DFT results

formula; symmetry; functional; result
tetragonal SSeZn2; P-4m2; Boltzmann equation in the hybrid HSE06; "wave-like tunneling fraction of κL at 300 K from the Boltzmann transport equation with HSE06 0.00 %; lattice thermal conductivity anisotropy ratio κ_max/κ_min at 300 K (BTE, HSE06) 1.16; HSE06 lattice thermal conductivity along the least conductive direction at 300 K 16.8 W m⁻¹ K⁻¹; mean ratio of phonon linewidth to phonon frequency at 300 K from the Boltzmann equation with HSE06 force constants 1.40 %; mean phonon thermal conductivity at 300 K from Boltzmann transport with the HSE06 hybrid functional 18.56 W m⁻¹ K⁻¹"
rhombohedral GeInSe; R-3m; r2SCAN meta-GGA; "theoretical density 5.23 g/cm^3; formation energy with respect to competing phases 5 meV atom⁻¹; energy of cohesion 3.38 eV/atom"